Computed values

low-cristobalite SiO2(101) (single-silanol coverage: 4.9 nm⁻²), band of the Si-O stretch of OH bonded to Hf and Si (mixed with the motion of the slab's own bonds; bend of OH bonded to Si; 2 modes per cell) at the reacting site after the step O-HfCl3* + N2H4 → O-HfCl2(NHNH2)* + HCl (earlier: HfCl4 binds at O-H and loses Cl as HCl), 1.6 nm² supercell by rev-vdW-DF2 (remark: the product may have lower forms) -> d_avg of the bonds involved in the stretching mode 1.684 Å
a-InGaZnO4 with 6.9 surface OH sites per nm², band of the W-F stretch of F bonded to W (mixed with the bend of OH bonded to two Zn; the lower in wavenumber of 2 such; 2 modes per cell) at the reacting site after the step O-H* + WF6 → O-WF5* + HF, 1.2 nm² supercell by rev-vdW-DF2 (remark: one small patch, and a learned potential made the glass; the product may have lower forms) -> d_avg of the bonds involved in the stretching mode 1.915 Å
bare Ru(0001) surface, band of the C-H stretch of CH3 bonded to C (the higher in wavenumber of 2 such; one mode per cell) at the reacting site after the step AlMe2(OiPr) → AlMe(OiPr)* + Me*, 1.0 nm² supercell by rev-vdW-DF2 (remark: the product may have lower forms) -> d_avg of the bonds involved in the stretching mode 1.103 Å
Si(110) surface with all other sites capped by H, band of the Si-H stretch of SiH bonded to three Si (the higher in wavenumber of 2 such; 3 modes per cell) at the reacting site after the step GaCl3(g) → GaCl2* + Cl* (at two bonded surface atoms (bare Si and bare Si)), 1.3 nm² supercell by r2SCAN+rVV10 (remark: the product may have lower forms) -> d_avg of the bonds involved in the stretching mode 1.490 Å, Cartesian spring constant between the bonded atoms along the internuclear axis 16.3 eV/Å²